Task: estimate the r2SCAN result for the 9 O atoms (those within 4 Å of the defect) at an O vacancy (charge +2; the missing O was bonded to 2 In and 1 Zn; nearest metals In at 2.2 Å, Zn at 2.3 Å, In at 2.4 Å, Ga at 3.2 Å and In at 3.5 Å) in a-InGaZnO4 (low density, 4.75 g/cc) (remark: not checked against measurements; a learned potential made the glass; includes a lasting rearrangement of the glass; without the cell's charged background, about 0.2 eV higher per unit of positive charge).
Answer: mean O 1s binding energy shift in the initial-state approximation, relative to the same atoms without the defect 0.32 eV

Task: estimate the r2SCAN result for the 12 O atoms (those within 4 Å of the defect) at interstitial H (charge -1; as H on metal; nearest metals Zn at 1.6 Å, Zn at 1.7 Å, Zn at 2.9 Å, Ga at 3.2 Å and In at 3.5 Å) in In-Ga-Zn oxide (amorphous, 1:1:4 metal atomic ratio) (remark: not checked against measurements; a learned potential made the glass; usually not the lowest form at this charge; includes a lasting rearrangement of the glass; without the cell's charged background, about 0.2 eV higher per unit of positive charge).
Answer: mean O 1s binding energy shift in the initial-state approximation, relative to the same atoms without the defect -0.05 eV

Task: estimate the r2SCAN result for the 11 O atoms (those within 4 Å of the defect) at an O vacancy (charge +2; the missing O was bonded to 3 In and 1 Zn; nearest metals In at 2.4 Å, In at 2.6 Å, Zn at 2.6 Å, In at 2.7 Å and In at 3.3 Å) in amorphous In-Ga-Zn oxide (In:Ga:Zn = 4:1:1) (remark: not checked against measurements; a learned potential made the glass; without the cell's charged background, about 0.2 eV higher per unit of positive charge).
Answer: mean O 1s binding energy shift in the initial-state approximation, relative to the same atoms without the defect 0.14 eV

Q: What does r2SCAN give for the 11 O atoms (those within 4 Å of the defect) at interstitial H (charge -1; as H on metal; nearest metals In at 1.9 Å, In at 2.1 Å, Ga at 2.2 Å, Zn at 3.0 Å and Zn at 3.1 Å) in In-Ga-Zn oxide (amorphous, 5:1:3 metal atomic ratio) (remark: not checked against measurements; a learned potential made the glass; usually not the lowest form at this charge; without the cell's charged background, about 0.2 eV higher per unit of positive charge)?
A: The mean O 1s binding energy shift in the initial-state approximation, relative to the same atoms without the defect is -0.16 eV.

Task: estimate the r2SCAN result for the 9 non-hydroxyl O atoms (those within 4 Å of the defect) at interstitial H (charge -1; as a hydroxyl; nearest metals In at 2.5 Å, Zn at 2.5 Å, In at 2.6 Å, In at 2.6 Å and Zn at 2.7 Å) in In-Ga-Zn oxide (amorphous, 2:1:1 metal atomic ratio) (remark: not checked against measurements; a learned potential made the glass; metals trap two of the electrons, and in HSE06 such forms are almost never as stable as charge +1; without the cell's charged background, about 0.2 eV higher per unit of positive charge).
Answer: mean O 1s binding energy shift in the initial-state approximation, relative to the same atoms without the defect -0.11 eV

Task: estimate the PBEsol on HSE06 geometries result for the model's 68 O atoms bonded to two Si in the amorphous SiO2 in a stack of N-incorporated SiO2 on Si(110) (remark: atoms' shifts narrowly missed their lab check; one small model of the interface).
Answer: average initial-state O 1s core-level shift relative to the mean binding energy inside the amorphous SiO2 0.01 eV, minimum initial-state ΔBE(O 1s) vs. mean line in the a-SiO2 interior -0.34 eV and highest O 1s core-level BE shift excluding final-state effects, referenced to the mean line inside the amorphous SiO2 0.45 eV

Task: estimate the r2SCAN result for the 20 non-hydroxyl O atoms (those within 4 Å of the defect) at an O vacancy holding two H (charge +2; as one H on metal and a hydroxyl; the missing O was bonded to 2 In and 1 Zn; nearest metals Zn at 1.9 Å, In at 2.0 Å, In at 2.3 Å, In at 3.2 Å and In at 3.4 Å) in amorphous In-Zn oxide (In:Zn = 1:1) (remark: not checked against measurements; a learned potential made the glass; without the cell's charged background, about 0.2 eV higher per unit of positive charge).
Answer: mean O 1s binding energy shift in the initial-state approximation, relative to the same atoms without the defect 0.12 eV

Q: What does r2SCAN give for the 11 O atoms (those within 4 Å of the defect) at an O vacancy (charge 0; the missing O was bonded to 1 Ga and 2 Zn; nearest metals Ga at 1.5 Å, Zn at 1.6 Å, Zn at 1.7 Å, Zn at 3.2 Å and Ga at 3.3 Å) in In-Ga-Zn oxide (amorphous, 1:1:2 metal atomic ratio) (remark: not checked against measurements; a learned potential made the glass)?
A: The mean O 1s binding energy shift in the initial-state approximation, relative to the same atoms without the defect is 0.01 eV.

Q: What does r2SCAN give for the 13 O atoms (those within 4 Å of the defect) at an O vacancy (charge 0; the missing O was bonded to 3 In; nearest metals In at 1.8 Å, In at 2.2 Å, In at 2.3 Å, In at 2.8 Å and Ga at 3.8 Å) in amorphous In-Ga mixed oxide with a molar In-to-Ga ratio of 3:1 (remark: not checked against measurements; a learned potential made the glass)?
A: The mean O 1s binding energy shift in the initial-state approximation, relative to the same atoms without the defect is 0.06 eV.

Q: What does r2SCAN give for the 12 O atoms (those within 4 Å of the defect) at an O vacancy (charge +2; the missing O was bonded to 3 Ga; nearest metals Ga at 1.9 Å, Ga at 2.0 Å, Ga at 2.1 Å, Ga at 2.7 Å and Ga at 2.9 Å) in non-crystalline Ga2O3 (remark: not checked against measurements; a learned potential made the glass; without the cell's charged background, about 0.2 eV higher per unit of positive charge)?
A: The mean O 1s binding energy shift in the initial-state approximation, relative to the same atoms without the defect is 0.12 eV.

Q: What does r2SCAN give for the 10 O atoms (those within 4 Å of the defect) at interstitial H (charge -1; as H on metal; nearest metals Zn at 1.7 Å, Zn at 1.9 Å, Zn at 2.3 Å, Zn at 2.6 Å and Zn at 3.1 Å) in amorphous In-Zn mixed oxide with a molar In-to-Zn ratio of 1:5 (remark: not checked against measurements; a learned potential made the glass; usually not the lowest form at this charge; without the cell's charged background, about 0.2 eV higher per unit of positive charge)?
A: The mean O 1s binding energy shift in the initial-state approximation, relative to the same atoms without the defect is -0.05 eV.

Q: What does r2SCAN give for the 98 O atoms in In-Ga-Zn oxide (amorphous, 2:2:1 metal atomic ratio) (defect-free, quenched sample 2) (remark: not checked against measurements; a learned potential made the glass)?
A: The mean initial-state 1s binding energy of the 8 O atoms bound to 2 Ga and 1 Zn minus that of all O atoms is -0.03 eV, the average initial-state chemical shift in O 1s binding energy for the 6 sites that are 3-fold coordinated by gallium, referenced to the mean over all oxygen sites is 0.41 eV, the mean initial-state 1s binding energy of the 14 O atoms bound to 2 In and 1 Ga minus that of all O atoms is -0.10 eV, the mean initial-state 1s binding energy of the 3 O atoms bound to 2 In and 2 Ga minus that of all O atoms is 0.20 eV, the average initial-state O 1s binding energy shift of the 13 atoms coordinated by 2 In, 1 Ga and 1 Zn relative to the overall O average is 0.22 eV and the mean initial-state 1s binding energy of the 4 O atoms bound to 2 In and 1 Zn minus that of all O atoms is -0.51 eV.

Q: What does r2SCAN give for the 12 O atoms (those within 4 Å of the defect) at an O vacancy holding one H (charge +1; as H on metal; the missing O was bonded to 2 In and 2 Zn; nearest metals Zn at 2.2 Å, In at 2.2 Å, Zn at 2.6 Å, Zn at 2.6 Å and In at 2.7 Å) in In-Ga-Zn oxide (amorphous, 5:1:6 metal atomic ratio) (remark: not checked against measurements; a learned potential made the glass; without the cell's charged background, about 0.2 eV higher per unit of positive charge)?
A: The mean O 1s binding energy shift in the initial-state approximation, relative to the same atoms without the defect is 0.08 eV.

Task: estimate the r2SCAN result for the 17 O atoms (those within 4 Å of the defect) at an O vacancy holding two H (charge 0; as two H on metals; the missing O was bonded to 3 In and 1 Zn; nearest metals Zn at 2.1 Å, In at 2.2 Å, In at 2.3 Å, In at 2.5 Å and Zn at 3.1 Å) in In-Ga-Zn oxide (amorphous, 4:2:3 metal atomic ratio) (remark: not checked against measurements; a learned potential made the glass).
Answer: mean O 1s binding energy shift in the initial-state approximation, relative to the same atoms without the defect 0.08 eV

Task: estimate the PBEsol on HSE06 geometries result for the model's 8 O atoms bonded to four Hf in the amorphous HfO2 in a stack of HfO2/SiO2/Si(110) (remark: atoms' shifts narrowly missed their lab check; one small model of the interface; includes this model's interface dipole).
Answer: site-averaged O 1s core-level binding-energy shift (initial-state approximation, referenced to the mean inside the amorphous SiO2 layer on the upper face of the channel) -0.16 eV, lowest initial-state O 1s XPS shift from the average binding energy inside the amorphous SiO2 on the top side of the channel -0.28 eV and O 1s initial-state CLS, maximum (ref. mean line inside a-SiO2 on top channel face) -0.02 eV

Q: What does r2SCAN give for the 10 O atoms (those within 4 Å of the defect) at an O vacancy (charge +2; the missing O was bonded to 2 Ga and 2 Zn; nearest metals Ga at 1.8 Å, Ga at 2.4 Å, Zn at 2.5 Å, Zn at 2.8 Å and Zn at 2.8 Å) in amorphous Ga-Zn mixed oxide with a molar Ga-to-Zn ratio of 1:1 (remark: not checked against measurements; a learned potential made the glass; includes a lasting rearrangement of the glass; without the cell's charged background, about 0.2 eV higher per unit of positive charge)?
A: The mean O 1s binding energy shift in the initial-state approximation, relative to the same atoms without the defect is 0.22 eV.

Q: What does r2SCAN give for the 13 O atoms (those within 4 Å of the defect) at an O vacancy holding one H (charge +1; as H on metal; the missing O was bonded to 2 In and 2 Zn; nearest metals In at 2.1 Å, Zn at 2.2 Å, In at 2.5 Å, Zn at 2.7 Å and Zn at 2.7 Å) in amorphous In-Zn oxide (In:Zn = 1:3) (remark: not checked against measurements; a learned potential made the glass; without the cell's charged background, about 0.2 eV higher per unit of positive charge)?
A: The mean O 1s binding energy shift in the initial-state approximation, relative to the same atoms without the defect is 0.10 eV.